First-principles data

Within r²SCAN, a Ga atom (bonded to 4 O; 3.88 Å from the defect) at an O vacancy holding one H (charge +1; as H on metal; the missing O was bonded to 2 In and 1 Ga; nearest metals Ga at 2.0 Å, In at 2.1 Å, In at 2.7 Å, Ga at 3.0 Å and Zn at 3.3 Å) in amorphous InGaZnO<sub>4</sub> with a low mass density of 5.53 g cm⁻³ (remark: not checked against measurements; a learned potential made the glass; without the cell's charged background, about 0.2 eV higher per unit of positive charge; with the core hole its sign may differ) is found to have a Ga 1s binding energy shift in the initial-state approximation, relative to the Ga mean in the pristine film of -0.34 eV and a Ga 1s binding energy shift without final-state effects, relative to the same atom in the absence of the defect of 0.01 eV.